Calculated properties

| Compound | Space group | System | Functional | Remark | Result |
|---|---|---|---|---|---|
| HfPt$_{3}$Si$_{4}$ | Pm, No. 6 | +2.4% uniaxial strain along [100] | DFT-PBEsol | - | electronic density of states near the Fermi level (within about 0.2 eV) 0.490 states/eV per atom |
| ZrSi7C8 | P3m1 | - | DFT-r2SCAN | - | theoretical density 3.609 g/cm^3; nearest-neighbor distance averaged over all atoms 1.906 Å; lattice parameter a 3.133 Å; lattice constant c 20.78 Å; ⟨d⟩ from the Zr site to its 4 NNs 2.116 Å |
| cristobalite-like BPO$_{4}$ | - | +1.5% biaxial strain in the (001) plane | DFT-r2SCAN | - | (001) out-of-plane strain -0.836 % |
| CrIr$_{3}$ | Pm$\bar{3}$m, No. 221 | - | PET-OMat-S (machine-learned potential) | without LO-TO splitting | maximum zone-center phonon frequency (no LO-TO splitting) 177 cm-1 |
| SnSSe | P6$_{3}$mc, No. 186 | +1.5% biaxial strain in the (0001) plane, other dimensions held | GW (G0W0 from PBE) | - | theoretical smallest valence-to-conduction band gap at the same k-point 1.513 eV |
| ZrTe$_{2}$ | P$\bar{3}$m1, No. 164 | - | r2SCAN+rVV10 | - | electronic density of states near the Fermi level (within about 0.2 eV) 0.284 states/eV per atom; avg. Fermi velocity v$_{F}$ 5.278 10⁵ m/s |
| RbLiTa$_{2}$O$_{6}$ | Pmm2, No. 25 | - | MACE-MPA-0 (machine-learned potential) | - | arithmetic mean of the Voigt and Reuss shear moduli 75.59 GPa; Hill Young's modulus E$_{H}$ 188.6 GPa; ν$_{VRH}$ 0.247; isotropic aggregate V$_{P}$ 5.719 km/s; aggregate shear-wave velocity V$_{S}$ 3.314 km/s; elastic Debye temperature θ$_{D}$ 462.4 K |
| Be$_{5}$Fe$_{2}$Al$_{4}$ | C2/m, No. 12 | - | WC | - | electronic density of states near the Fermi level (within about 0.4 eV) 0.376 states/eV per atom |
| Sr2InPS6 | Pmm2 | - | DFT-PBEsol | - | electronic density of states near the Fermi level (within about 0.2 eV) 0.024 states/eV per atom |
| Li$_{3}$Fe$_{3}$MnO$_{8}$ | R$\bar{3}$m, No. 166 | - | DFT-r2SCAN | - | maximum local spin moment 4.110 μB |
| Ba$_{4}$AuMnO$_{6}$ | Cmcm, No. 63 | - | DFT-r2SCAN | - | maximum local spin moment 3.940 μB |
| TiHfSi2 | Pmmm | - | PET-MAD-S 1.6 (machine-learned potential) | - | formation energy -0.46 eV/atom |